DFT-PBEsol run on diamond-cubic germanium, Cd_{Ge}, charge state -2 (remark: the host's gap nearly or wholly closes in this functional; sensitive to a small gap between the defect's levels) finished: k_stretch(Cd–Ge) for the 4 nearest Ge atoms = 6.9 eV/Å²
r2SCAN+rVV10 run on m-phase ZrO2 (P21/c) containing aluminum at 12.5% and tantalum at 12.5% of all cations, fully relaxed Zr24Al4Ta4O64 supercell, one special quasi-random structure finished: mass density ρ = 6.192 g cm⁻³, effective polar optical phonon frequency = 343 cm⁻¹
PBE0-D3(BJ) run on gas-phase reaction GeBr4 + H2O → GeBr3(OH) + HBr (remark: not checked against measurements) finished: reaction enthalpy ΔHr at T = 298 K = 42.4 kJ mol⁻¹, reaction entropy at a temperature of 298 K and a pressure of 1 bar = 24 J/(mol K)
DFT-HSE06 run on AlZnY (#194), relaxed using the r2SCAN functional finished: average carrier speed at the Fermi level = 6.32 ×10⁵ m/s
optB88-vdW//r2SCAN+rVV10 run on bare TiN(100) surface, reaction MoO2Cl2 → MoO2Cl* + Cl* at a full inhibitor layer of pivalic acid (bound by tBuCOOH → C5H9O2* + ½ H2; 3.9 per nm²), 1.78 nm² periodic slab model (remark: not checked against measurements; a product has no bond to the surface, and might desorb; the reference layer relaxed to a lower form) finished: reaction energy with the products still adsorbed, referenced to the separated reactants = 0.70 eV
LDA on PBEsol geometries run on ditungsten nitride (W2N) (#141), random vacancies on the W sublattice, concentration 5% on the tungsten sublattice, 3.1 per 100 sites overall finished: density of states at the Fermi level = 0.47 states/(eV atom)
optB88-vdW//r2SCAN+rVV10 run on bare Ru(0001) slab, inhibitor layer of thiophene (bound by thiophene → C4H4S*), 1.57 nm² periodic slab model (remark: r2SCAN+rVV10 missed its lab check on layers' densities and losses) finished: reaction energy per additional molecule on increasing the coverage from 0 to 0.6 nm⁻² = -3.59 eV, reaction energy per additional molecule on increasing the coverage from 0.6 to 1.3 nm⁻² = -3.38 eV, reaction energy per additional molecule on increasing the coverage from 1.3 to 1.9 nm⁻² = -3.34 eV
HSE06 (relaxed in HSE06) run on H interstitial in 1:3:6 (In:Ga:Zn) amorphous In-Ga-Zn oxide, EF at CBM, ½H2 as reference state, 154-atom structure no. 3 (remark: a learned potential made the glass; the activation energy is too high, to judge by measurements) finished: ΔEf(min) + ΔEm(long-range) for charge state +1 = 0.59 eV
transition-state theory on r2SCAN+rVV10 run on clean silicon (111) surface with a 2×2 array of adatoms, reaction PH3(g) → PH2* + H* (dissociative adsorption; PH2 goes to the Si rest atom and H to the Si adatom) at an adatom and the nearest rest atom (bare Si and bare Si), 1.54 nm² simulation cell (remark: this method missed its lab check on barriers; the path was followed in a higher electronic state; the surface has already gained unpaired spins) finished: log₁₀ of the first-order rate constant for reaction from the adsorbed state, in s⁻¹, at 400 °C = 10.5, log₁₀ of the first-order rate constant for reaction from the adsorbed state, in s⁻¹, at 600 °C = 10.8, log₁₀ of the first-order rate constant for reaction from the adsorbed state, in s⁻¹, at 800 °C = 11.0, log₁₀ of the first-order rate constant for reaction from the adsorbed state, in s⁻¹, at 1000 °C = 11.1
LAK on r2SCAN geometries run on hexagonal GaN (P63mc) with Ge substituting for 2.78% of the Ga atoms (1.2×10²¹ cm⁻³), neutral dopants arranged periodically, fixed undoped r2SCAN cell, without spin-orbit interaction (remark: the same calculation in HSE06 missed its lab check) finished: computed bandgap shift upon doping, measured between the host-like band edges = -0.073 eV
DLPNO-CCSD(T)/CBS//B3LYP-D4 plus ωB97M-V/SMD solvation run on aqueous Si-Cl scission on post-halogen-etch Si (Si(SiH3)3-Cl cluster) with F⁻ as the attacking species, plus 2 explicit H2O, etchant conc. 1 M, proceeding associatively (remark: this method missed its lab check; rough, as its top isn't a saddle) finished: largest free energy barrier at 25 °C measured from the reactants or any preceding minimum = 38.8 kJ mol⁻¹, log10 of the Eyring rate constant per bond (s⁻¹) at 25 °C and 1 M etchant = 6.0
DFT-PBEsol run on perovskite phase of SrSnO3, coherent (111) layer, biaxial misfit strain um = 0%, Pnma phase (remark: not checked against measurements) finished: ω_min of the optical phonons at Γ (20-atom cell, nonanalytic term excluded) = 94 cm⁻¹, highest optic-mode wavenumber at the Brillouin-zone centre (cell of 20 atoms, LO–TO splitting omitted) = 711 cm⁻¹
PBEsol + defect scattering theory run on tungsten silicide (WSi2) (#139), Co_{W} (remark: not checked against measurements; only the initial slope, as a whole at.% may add far less; may not be converged with the cell's size; it's magnetic in only some functionals) finished: Tr(Δρ0)/(3c) (c → 0) = 90.9 μΩ cm per at.%
r2SCAN + Landauer transport run on Σ83 (735)[11-2] symmetric tilt grain boundary in fcc Al (remark: this method missed its lab check) finished: specific resistance (resistance × area) = 0.405 fΩ m², mean electron reflectance = 36.1 %, ballistic Landauer conductance per unit area = 0.8924 ×10¹⁵ S/m²
DFT-r2SCAN run on C on the O site of o-Hf0.5Zr0.5O2 sandwiched between TiN(111) electrodes having 5.6 more O per nm², in Hf0.5Zr0.5O2 (orthorhombic), d = 6.7 Å from the outer electrode plane at interface 1, bonded neighbors 2 Hf + 1 Zr, 6.3x10^13 cm^-2 (remark: one site in one model; the oxide holds a little charge at the Fermi level) finished: formal charge state of the defect at the electrode's EF = -2 e
rev-vdW-DF2 run on overlayer of CH3CH(CH2)CH3 on Al-terminated RuAl(100), periodic surface cell of 1.07 square nanometres (remark: not checked against measurements; a forced packing, past saturation) finished: adsorbate formation energy averaged over the layer, 6.5 nm⁻², with chemical potentials set by CH4(g) and H2(g) = 3.02 eV, adsorbate formation energy averaged over the layer, 8.4 nm⁻², with chemical potentials set by CH4(g) and H2(g) = 5.04 eV
r2SCAN ΔSCF on r2SCAN+rVV10 geometries run on bare α-Al2O3(0001), F atom (bonded to Mo; F-Mo 1.85 Å) of intact adsorbed MoF6, coverage 0.73 per nm² (remark: its lab check passed, but had no case like this; partly dissociated, with a bond stretched by over 18%; at best metastable, as a reacted form is lower; a bond of the surface opens; less sure, as electrons probably drifted into a level that the hole pulls down; a charge-transfer final state, so the main line may lie higher) finished: F 1s core-electron binding energy (CEBE) from the adsorbate-free substrate's vacuum level on a scale anchored to one measured line = 689.86 eV
HSE06 on r2SCAN geometries run on amorphous Ga-Zn oxide (Ga:Zn = 2:1), O atom (bonded to 2 Ga and 1 Zn; 3.40 Å from the defect) at an O vacancy holding one H (charge -1; as H on metal; the missing O was bonded to 2 Ga and 1 Zn; nearest metals Ga at 1.3 Å, Ga at 2.0 Å, Zn at 2.1 Å, Ga at 3.1 Å and Ga at 3.3 Å) (remark: such values missed their lab check; a learned potential made the glass; metals trap two of the electrons, and in HSE06 such forms are almost never as stable as charge +1) finished: nuclear quadrupole coupling constant C_Q of ¹⁷O = 5.35 MHz
transition-state theory on rev-vdW-DF2//r2SCAN+rVV10 run on bare Cu(111) slab, reaction [C2H5O]* + Ru(EtCp)2 → EtCp* + [C2H5O]Ru(EtCp) (Ru(EtCp)2 = bis(ethylcyclopentadienyl)ruthenium) at a full inhibitor layer of ethanol (bound by EtOH → C2H5O* + ½ H2; 4.7 per nm²), 1.48 nm² supercell, gas pressure 10 Pa (remark: not checked against measurements; from a constrained structure, not a true saddle; with estimated vibrations) finished: log10 of the site-normalized net reaction rate in s⁻¹ at 150 °C, with competing channels neglected = -22.1, log10 of the site-normalized net reaction rate in s⁻¹ at 250 °C, with competing channels neglected = -17.5, log10 of the site-normalized net reaction rate in s⁻¹ at 350 °C, with competing channels neglected = -14.6
scalar-relativistic ωB97M-V run on molybdenum–rhodium neutral-atom pair in isolation, lowest-energy state found, zero impact parameter, as a function of c.m. collision energy (remark: not checked against measurements) finished: apsis of the collision at 1000 eV = 0.683 Å, apsis of the collision at 3000 eV = 0.4843 Å
CCSD(T)//ωB97X-D3(BJ) run on EI fragmentation of gaseous Al(PH3) to Al⁺ (Al(PH3) + e⁻ → Al⁺ + PH3 + 2e⁻) (remark: not checked against measurements) finished: thermodynamic threshold (T = 0 K) = 6.23 eV
DD-PBE0 on r2SCAN+rVV10 geometries run on TiO2 in the rutile structure with Ga on 2 of the Ti sites and 1 O site left vacant in 8 formula units, lowest-energy configuration found, (101) film coherently strained to SnO2, space group P1 (remark: not checked against measurements; for one orientation of the dopants) finished: computed E_gap = 3.77 eV
r2SCAN-D4/SMD//B3LYP-D4 run on the aqueous oxidation of the Ge-Si bond of Ge(SiH3)F2-SiH3 (a cluster model of SiGe) by HO2⁻, 3 further explicit waters, etchant at 1 mol/L, multistep oxidation (remark: this method missed its lab check; no saddle was found, so a constrained structure stands in for it) finished: Gibbs free energy of the first transition state (Ge-O bond formation) relative to the separated reactants at 25 °C = 19.3 kJ mol⁻¹
transition-state theory on rev-vdW-DF2//r2SCAN+rVV10 (no better than guessing on published processes) run on uncovered TiN(100) vs. amorphous Si3N4 functionalized with NH2 at 4.3/nm² and NH at 4.3/nm², initial uptake of (2,4-dimethylpentadienyl)(ethylcyclopentadienyl)ruthenium after the inhibitor 3-hexyne (100 Pa; a full layer wherever it stays), precursor pressure of 10 Pa (remark: this method missed its lab check on sticking probabilities; first steps on ideal surfaces, not a film's selectivity; one patch of a glass that a learned potential made; the slab has a lower form; this approach missed its lab check on selectivity; uptake on Si3N4 may be too low; uptake on TiN(100) is rough) finished: lg of the uptake rate on TiN(100) relative to that on Si3N4, at 350 °C = -30.1